Simulation summary

Q: What does LAK on r2SCAN geometries give for an O atom (bonded to 1 In and 2 Ga; 3.35 Å from the defect) at an O vacancy (charge 0; the missing O was bonded to 2 In and 2 Zn; nearest metals Zn at 1.4 Å, In at 1.8 Å, Zn at 2.3 Å, In at 3.1 Å and Zn at 3.2 Å) in In-Ga-Zn oxide (amorphous, 1:3:2 metal atomic ratio) (remark: such values missed their lab check; a learned potential made the glass)?
A: The quadrupole coupling C_Q of ¹⁷O is -2.28 MHz.

Q: What does HSE06 on r2SCAN geometries give for an O atom (bonded to 3 Ga; 3.77 Å from the defect) at an O vacancy with two H 2.2 and 4.7 Å away (charge +2; as one H on metal and a hydroxyl; the missing O was bonded to 2 In, 1 Ga and 1 Zn; the metals nearest to the vacant site are Zn at 2.0 Å, Ga at 2.1 Å, In at 2.5 Å, In at 2.9 Å and Ga at 3.2 Å) in In-Ga-Zn oxide (amorphous, 1:2:1 metal atomic ratio) (remark: such values missed their lab check; a learned potential made the glass)?
A: The quadrupole coupling C_Q of ¹⁷O is 5.25 MHz.

Task: estimate the LAK on r2SCAN geometries result for an O atom (bonded to 3 In; 2.48 Å from the defect) at interstitial H (charge -1; as H on metal; nearest metals In at 1.8 Å, In at 1.9 Å, In at 2.9 Å, In at 3.0 Å and Ga at 3.7 Å) in amorphous indium gallium oxide with an atomic In:Ga ratio of 2:1 (remark: such values missed their lab check; a learned potential made the glass; usually not the lowest form at this charge).
Answer: quadrupole coupling C_Q of ¹⁷O 4.33 MHz

Task: estimate the HSE06 on r2SCAN geometries result for an O atom (bonded to 1 Ga and 2 Zn at 1.83 to 1.96 Å) in amorphous gallium zinc oxide with an atomic Ga:Zn ratio of 2:1 (pristine, quenched model 7) (remark: such values missed their lab check; a learned potential made the glass).
Answer: quadrupole coupling C_Q of ¹⁷O 5.46 MHz

Task: estimate the r2SCAN result for an O atom (bonded to 3 In; 3.15 Å from the defect) at an O vacancy (charge +2; the missing O was bonded to 4 In; nearest metals In at 2.2 Å, In at 2.5 Å, In at 2.5 Å, In at 2.6 Å and In at 3.1 Å) in In-Ga-Zn oxide (amorphous, 4:1:1 metal atomic ratio) (remark: such values missed their lab check; a learned potential made the glass).
Answer: quadrupole coupling C_Q of ¹⁷O 4.21 MHz and field-gradient asymmetry η 0.35

Q: What does r2SCAN give for an O atom (bonded to 2 Ga and 1 Zn; 2.86 Å from the defect) at an O vacancy holding one H (charge +1; as H on metal; the missing O was bonded to 1 Ga and 3 Zn; nearest metals Ga at 1.7 Å, Zn at 2.0 Å, Zn at 2.1 Å, Zn at 2.6 Å and Zn at 3.4 Å) in amorphous In-Ga-Zn oxide (In:Ga:Zn = 1:3:6) (remark: such values missed their lab check; a learned potential made the glass)?
A: The quadrupole coupling C_Q of ¹⁷O is 4.21 MHz and the field-gradient asymmetry η is 0.76.

Q: What does r2SCAN give for an O atom (bonded to 4 In; 3.93 Å from the defect) at interstitial H (charge +1; as a hydroxyl; nearest metals In at 2.5 Å, In at 2.6 Å, In at 2.7 Å, In at 2.8 Å and In at 2.9 Å) in amorphous-phase In2O3 (remark: such values missed their lab check; a learned potential made the glass)?
A: The quadrupole coupling C_Q of ¹⁷O is -2.88 MHz and the field-gradient asymmetry η is 0.78.

Task: estimate the LAK on r2SCAN geometries result for an O atom (bonded to 2 Ga and 1 Zn; 3.04 Å from the defect) (the lower in coupling of 2 such) at an O vacancy with one H 2.9 Å away (charge -1; as H on metal; the missing O was bonded to 3 Ga; the metals nearest to the vacant site are Ga at 1.5 Å, Ga at 1.6 Å, Ga at 2.1 Å, Ga at 3.1 Å and Ga at 3.5 Å) in amorphous Ga-Zn oxide (Ga:Zn = 5:1) (remark: such values missed their lab check; a learned potential made the glass; metals trap two of the electrons).
Answer: quadrupole coupling C_Q of ¹⁷O 5.21 MHz

Task: estimate the r2SCAN result for an O atom (bonded to 2 In and 1 Ga; 3.37 Å from the defect) at interstitial H (charge -1; as a hydroxyl; nearest metals Ga at 2.3 Å, Ga at 2.5 Å, Ga at 2.5 Å, Ga at 2.6 Å and In at 3.0 Å) in amorphous indium gallium oxide with an atomic In:Ga ratio of 1:2 (remark: such values missed their lab check; a learned potential made the glass; metals trap two of the electrons, and in HSE06 such forms are almost never as stable as charge +1; includes a lasting rearrangement of the glass).
Answer: quadrupole coupling C_Q of ¹⁷O -2.38 MHz and field-gradient asymmetry η 0.47

Task: estimate the LAK on r2SCAN geometries result for an O atom (bonded to 3 Ga; to 2 Ga without the defect; 3.76 Å from the defect) at an O vacancy (charge +2; the missing O was bonded to 3 Ga; nearest metals Ga at 1.9 Å, Ga at 2.4 Å, Ga at 2.7 Å, Ga at 3.0 Å and Ga at 3.2 Å) in amorphous Ga2O3 (remark: such values missed their lab check; a learned potential made the glass).
Answer: quadrupole coupling C_Q of ¹⁷O 5.70 MHz

Q: What does HSE06 on r2SCAN geometries give for an O atom (bonded to 1 In and 2 Zn at 1.91 to 2.09 Å) in amorphous indium zinc oxide with an atomic In:Zn ratio of 1:3 (pristine, quenched model 6) (remark: such values missed their lab check; a learned potential made the glass)?
A: The quadrupole coupling C_Q of ¹⁷O is 5.38 MHz.

Task: estimate the LAK on r2SCAN geometries result for an O atom (bonded to 3 Ga; 3.73 Å from the defect) at interstitial H (charge -1; as a hydroxyl; nearest metals Ga at 2.3 Å, Ga at 2.5 Å, Ga at 2.5 Å, Ga at 2.9 Å and In at 3.3 Å) in In-Ga-Zn oxide (amorphous, 1:4:1 metal atomic ratio) (remark: such values missed their lab check; a learned potential made the glass; metals trap two of the electrons, and in HSE06 such forms are almost never as stable as charge +1; includes a lasting rearrangement of the glass).
Answer: quadrupole coupling C_Q of ¹⁷O 5.13 MHz

Task: estimate the LAK on r2SCAN geometries result for an O atom (bonded to 1 Ga and 3 Zn; 2.43 Å from the defect) at an O vacancy with one H 4.2 Å away (charge -1; as H on metal; the missing O was bonded to 1 In and 3 Zn; the metals nearest to the vacant site are Ga at 1.5 Å, In at 1.8 Å, Zn at 2.5 Å, Zn at 2.6 Å and Zn at 3.3 Å) in In-Ga-Zn oxide (amorphous, 1:1:4 metal atomic ratio) (remark: such values missed their lab check; a learned potential made the glass; metals trap two of the electrons, and in HSE06 such forms are almost never as stable as charge +1).
Answer: quadrupole coupling C_Q of ¹⁷O 1.13 MHz

Task: estimate the LAK on r2SCAN geometries result for an O atom (bonded to 2 In and 2 Zn; 3.13 Å from the defect) at interstitial H (charge -1; as H on metal; nearest metals Zn at 1.7 Å, In at 1.9 Å, Zn at 2.9 Å, Zn at 3.3 Å and Zn at 3.4 Å) in amorphous indium zinc oxide with an atomic In:Zn ratio of 1:1 (remark: such values missed their lab check; a learned potential made the glass; usually not the lowest form at this charge; includes a lasting rearrangement of the glass).
Answer: quadrupole coupling C_Q of ¹⁷O -2.40 MHz

Task: estimate the r2SCAN result for an O atom (bonded to 3 In; 3.30 Å from the defect) at an O vacancy holding one H (charge -1; as H on metal; the missing O was bonded to 3 In; nearest metals In at 1.7 Å, In at 1.9 Å, In at 2.3 Å, Zn at 3.0 Å and In at 3.8 Å) in amorphous indium zinc oxide with an atomic In:Zn ratio of 5:1 (remark: such values missed their lab check; a learned potential made the glass; it may ionize in a larger cell; metals trap two of the electrons, and in HSE06 such forms are almost never as stable as charge +1; the sign means little, as η is near 1).
Answer: quadrupole coupling C_Q of ¹⁷O -4.74 MHz and field-gradient asymmetry η 0.95

Q: What does LAK on r2SCAN geometries give for an O atom (bonded to 3 In and 1 Ga; 2.58 Å from the defect) at an O vacancy with one H 3.2 Å away (charge -1; as H on metal; the missing O was bonded to 4 In; the metals nearest to the vacant site are In at 1.8 Å, In at 1.8 Å, In at 2.4 Å, In at 3.8 Å and In at 3.8 Å) in amorphous In-Ga oxide (In:Ga = 3:1) (remark: such values missed their lab check; a learned potential made the glass; metals trap two of the electrons, and in HSE06 such forms are almost never as stable as charge +1)?
A: The quadrupole coupling C_Q of ¹⁷O is -3.51 MHz.